Calculated properties

Calculations on Ga2PN (P-4m2) with r²SCAN+D4 yield an energy of mixing from GaP and GaN in the F-43m structure of 253.1 meV/atom.